Calculated properties

Crystal & Space group & Case & Theory & Remark & Ordinary R_H at 295 K (H ∥ a, low-field limit, negative if electron-like) [×10⁻¹⁰ m³/C] & Ordinary part of the weak-field Hall coefficient at 295 K for H//c (R_H < 0 if electron-like) [×10⁻¹⁰ m³/C] & 295 K ordinary Hall coeff. (low field, avg. over directions, − for electrons, + for holes) [×10⁻¹⁰ m³/C] \\
\hline
Ni₁₂YB₆ & No. 166 & DFT-r2SCAN optimised crystal structure & r2SCAN+SOC + Boltzmann transport with a constant relaxation time & the same calculation in r2SCAN missed its lab check on Hall coefficients for a constant mean free path & -0.811 & 1.40 & -0.074 \\